DFT results

compound	symmetry	system	method	remark	result
bare Mo(110)	-	inhibitor layer of pyridine (bound by pyridine → C5H4N* + ½ H2), 1.54 nm² cell	rev-vdW-DF2//r²SCAN+rVV10	r2SCAN+rVV10 missed its lab check on layers' densities and losses	coverage-dependent reaction energy per added molecule (0 to 0.7 molecules per nm²) -2.28 eV; coverage-dependent reaction energy per added molecule (0.7 to 1.3 molecules per nm²) -1.89 eV; coverage-dependent reaction energy per added molecule (1.3 to 2 molecules per nm²) -1.59 eV; coverage-dependent reaction energy per added molecule (2 to 2.6 molecules per nm²) -1.87 eV; coverage-dependent reaction energy per added molecule (2.6 to 3.3 molecules per nm²) -2.14 eV; coverage-dependent reaction energy per added molecule (3.3 to 3.9 molecules per nm²) -1.64 eV
a-SiO2 with a surface OH coverage of 4.1 per nm²	-	H2 adsorbed on a full inhibitor layer of (diethylamino)trimethylsilane (bound by SiMe3(NEt2) + H* → SiC3H9* + C4H11N; 2.8 per nm²), 1.45 nm² cell, gas at 10 Pa	transition-state theory on r²SCAN+rVV10	this method missed its lab check on layers' densities and losses; one patch of a glass that a learned potential made; the slab has a lower form	log10 of the equilibrium site occupancy (fraction of sites) by the intact molecule at 250 °C, neglecting reactions -6.6
θ-Al2O3	C2/m, no. 12	v_Al-v_O pair, charge +2, spin 3/2, on the Al site with 4 O at a mean 1.77 Å and the O site with 3 Al at a mean 1.83 Å, about Cs symmetry, nucleus: Al with 6 O at 1.85 to 1.93 Å, part of the defect, 3.52 Å from the atom with the most spin	HSE06	the ground state is unsure; the isotropic part lacks core polarization	a_iso(²⁷Al) -20.5 MHz; ²⁷Al dipolar hyperfine coupling b (A∥ = a_iso + 2b) 0.44 MHz
tetragonal Hg2Ca3	P4/mbm, no. 127	r2SCAN structure	r²SCAN+SOC + Boltzmann transport with a constant relaxation time	the same calculation in r2SCAN missed its lab check on Hall coefficients for a constant mean free path	ordinary low-field Hall coefficient RH for B ∥ a at 295 K (negative for electrons) 0.199 ×10⁻¹⁰ m³/C; ordinary Hall coefficient R0 in the low-field limit (T = 295 K, H ∥ c, negative for electrons) 11.1 ×10⁻¹⁰ m³/C; orientationally averaged weak-field ordinary Hall coefficient at 295 K 3.82 ×10⁻¹⁰ m³/C